According to rev-vdW-DF2, an ordered monolayer of the alcohol C12H26O (R-OH → RO* + H*, R = dodecyl, H* on a surface anion) on bare rutile SnO2(110) (remark: this kind of calculation missed its lab check; sensitive to the slab's thickness; at one density or more, protons moved, so the layer isn't quite the equation's product) has a most favourable monolayer density in terms of energy per molecule (of 2.33, 3.11 and 4.66) of 2.33 molecules/nm².

At the r²SCAN+rVV10 on rev-vdW-DF2 geometries level, an ordered monolayer of the sulfonic acid C18H38O3S (R-SO3H → RSO3* + H*, R = octadecyl, H* on a surface anion) on bare monoclinic ZrO2(001) (remark: this kind of calculation missed its lab check; at one density or more, includes a rearrangement of the surface) shows a surface coverage giving the lowest energy per molecule, out of 2.48 and 3.73 of 3.73 molecules/nm².